First-principles data

Cd2MgSSe2(010) surface (Imm2, No. 44), 12.6 Å film
functional: DFT-r2SCAN
γ_surf: 0.38 J/m^2

Fe3InPb2 (Cmmm)
functional: DFT-HSE06
cell volume per atom: 21.0 Å^3/atom

Rh4YSi2 (P42/mnm, No. 136), aluminum atom occupying a silicon lattice site (AlSi), 1 in 8
functional: DFT-PBEsol
electronic DOS in a window of about ±0.4 eV centered on the Fermi energy: 0.659 states/eV per atom

Zn3Pt4ScSr2 (C222, No. 21), aluminum atom occupying a zinc lattice site (AlZn) (5-fold site), 1 in 9
functional: DFT-PBEsol
remark: doubtful: it relaxed to a cell whose proportions differ from the given one's by over 8%
electronic DOS in a window of about ±0.4 eV centered on the Fermi energy: 0.431 states/eV per atom

Ge2SeTe (P21/m, No. 11), nanosheet, 1 layer
functional: rev-vdW-DF2
E_vac − E_VBM: 4.48 eV

CmAs, (001) surface slab, about 12 Å thick
functional: PBEsol+U
magnetic moment per atom: 3.49 μB per atom

EuZnAl3 (F222)
functional: DFT-PBEsol
electronic DOS in a window of about ±0.4 eV centered on the Fermi energy: 1.387 states/eV per atom
spin polarization ratio near the Fermi energy: 82.56 %
Voigt–Reuss–Hill shear modulus: 43.86 GPa
VRH Young's modulus: 107.5 GPa
largest atomic spin magnetic moment: 6.768 μB
Hill-averaged Poisson ratio: 0.225

RuCr8(110) surface (I4/mmm, No. 139), 18.1 Å film
functional: optB86b-vdW
electronic DOS in a window of about ±0.2 eV centered on the Fermi energy: 1.122 states/eV per atom

CrWMo2Ta2N6 (Cm, No. 8)
functional: MS-B86bl
electronic DOS in a window of about ±0.4 eV centered on the Fermi energy: 0.388 states/eV per atom

MoWSSe3, indium atom occupying a tungsten lattice site (InW) in a sheet, 1 in 6
functional: HSE06+SOC
largest atomic spin magnetic moment: 0.617 μB
maximum absolute site-resolved orbital moment m_orb: 0.014 μB

NiIrScY(110) surface (F-43m, No. 216), 6.9 Å film
functional: HISS
calculated band gap E_g: 0.00 eV

ThN (thorium mononitride), (001) surface slab, about 13 Å thick, with Sc for the outermost Th
functional: HISS
electronic DOS in a window of about ±0.2 eV centered on the Fermi energy: 0.142 states/eV per atom

BaCuPS4 (I-4)
functional: DFT-PBEsol
lowest optical phonon frequency at Γ (imaginary shown as negative): 42.45 cm⁻¹

Ca6As3O2 (Fmmm, No. 69), germanium atom occupying an arsenic lattice site (GeAs) (8-fold site), 1 in 9
functional: DFT-r2SCAN
energy of substitution: 2.46 eV

Al2Ti2Hf(100) surface (P4/mbm, No. 127), 7.4 Å film
functional: DFT-HSE06
vacuum work function: 3.95 eV

ZnMg3Ca2 (R-3m, No. 166), neutral zinc-on-magnesium antisite defect (ZnMg), 24-atom cell, from the pure elements
functional: DFT-r2SCAN
E_f: -0.14 eV

Cu4Ag (C2/m, No. 12)
functional: rev-vdW-DF2
electronic DOS in a window of about ±0.2 eV centered on the Fermi energy: 0.293 states/eV per atom

Zn4SSeTe2 (I-42m, No. 121)
functional: TASK
directionally averaged hole effective mass (harmonic mean): 0.319 m_0

Cu2SeTe (I-42d, No. 122)
functional: DFT-HSE06
electronic DOS in a window of about ±0.4 eV centered on the Fermi energy: 0.576 states/eV per atom

Cr2Ba3S6 (R-3c, No. 167), neutral barium vacancy (VBa), 44-atom cell, from the pure elements
functional: PET-OMat-S (machine-learned potential)
remark: not the ground state
E_f: 4.44 eV

Sn5Si7 (Pmm2, No. 25), neutral silicon vacancy (VSi) (site 5 of 7), 24-atom cell, Sn-rich
functional: DFT (LDA)
E_f: 2.50 eV

Pd2Nb3(101) surface (I4/mmm, No. 139), 11.0 Å film
functional: DFT-r2SCAN
mean NN distance: 2.726 Å
slab thickness between the outermost nuclei: 10.48 Å
minimum interatomic distance: 2.615 Å

Nb2TaTiC3(11-20) surface (R3m, No. 160), 6.2 Å film
functional: DFT-r2SCAN
mean NN distance: 2.047 Å
slab thickness between the outermost nuclei: 4.640 Å
minimum interatomic distance: 1.976 Å

Sc2Mn2Ga2C (C2/m), (010) surface, 4.9 Å film
functional: DFT-HSE06
remark: doubtful: it includes the strain energy of another functional's geometry
γ_surf: 0.59 J/m^2